rev-vdW-DF2 predicts that the reaction (Cp)* + O* → cyclo[CCHCHCHCH]* + OH* on Mo(111) (remark: the barrier may be far too high, as the path may not begin at the reactant's lowest pose) has a r(C···H) of the scissile bond in the transition structure of 1.41 Å, a transition-state H–O distance for the bond being formed of 1.23 Å, a modulus of the imaginary harmonic frequency of the transition structure on a rigid slab of 1359 1/cm, a q_Bader(ads) at the TS of -1.37 e and a zero-point vibrational energy correction to the forward reaction barrier of -0.15 eV.
rev-vdW-DF2 gives the elementary step CH2NH* + * → CHNH* + H* on Al3Ta(110) with Al termination a r(C···H) of the scissile bond in the transition structure of 1.49 Å, a modulus of the imaginary harmonic frequency of the transition structure on a rigid slab of 355 1/cm, a q_Bader(ads) at the TS of -1.45 e and a zero-point vibrational energy correction to the forward reaction barrier of -0.17 eV.
rev-vdW-DF2 gives Co(0001): cyclo[CH2CH2CH2CH2CH2CH]* → cyclo[CH2CH2CH2CH2CHCH]* + H* a r(C···H) of the scissile bond in the transition structure of 1.44 Å, a modulus of the imaginary harmonic frequency of the transition structure on a rigid slab of 720 1/cm, a q_Bader(ads) at the TS of -0.31 e and a zero-point vibrational energy correction to the forward reaction barrier of -0.13 eV.
rev-vdW-DF2 predicts that the reaction CH2CH* + O* → C2H2* + OH* on Ru(10-15) has a r(C···H) of the scissile bond in the transition structure of 1.46 Å, a transition-state H–O distance for the bond being formed of 1.22 Å, a modulus of the imaginary harmonic frequency of the transition structure on a rigid slab of 1358 1/cm, a q_Bader(ads) at the TS of -1.20 e and a zero-point vibrational energy correction to the forward reaction barrier of -0.07 eV.
rev-vdW-DF2 gives CH3CH2C* dissociation to CH3CHC* + H* over ε-TaN(10-11) with N termination (remark: the barrier may be too low, as DFT didn't follow the whole path) a r(C···H) of the scissile bond in the transition structure of 1.86 Å, a modulus of the imaginary harmonic frequency of the transition structure on a rigid slab of 358 1/cm, a q_Bader(ads) at the TS of -1.24 e and a zero-point vibrational energy correction to the forward reaction barrier of -0.12 eV.
rev-vdW-DF2 predicts that the reaction CH2CHCH* → CHCHCH* + H* on Si-terminated hexagonal MoSi2(10-11) has a r(C···H) of the scissile bond in the transition structure of 1.61 Å, a modulus of the imaginary harmonic frequency of the transition structure on a rigid slab of 603 1/cm, a q_Bader(ads) at the TS of -1.89 e and a zero-point vibrational energy correction to the forward reaction barrier of -0.14 eV.
rev-vdW-DF2 predicts that the reaction CHCHCHO* + O* → CHCHCO* + OH* on Cu(111) has a r(C···H) of the scissile bond in the transition structure of 1.38 Å, a transition-state H–O distance for the bond being formed of 1.31 Å, a modulus of the imaginary harmonic frequency of the transition structure on a rigid slab of 1511 1/cm, a q_Bader(ads) at the TS of -1.53 e and a zero-point vibrational energy correction to the forward reaction barrier of -0.17 eV.
rev-vdW-DF2 gives Ir(211): cyclo[CCCH2CH2CCHCH2CH2]* → cyclo[CCCH2CH2CCCH2CH2]* + H* (remark: a much lower path may exist) a r(C···H) of the scissile bond in the transition structure of 1.42 Å, a modulus of the imaginary harmonic frequency of the transition structure on a rigid slab of 608 1/cm, a q_Bader(ads) at the TS of -0.41 e and a zero-point vibrational energy correction to the forward reaction barrier of -0.17 eV.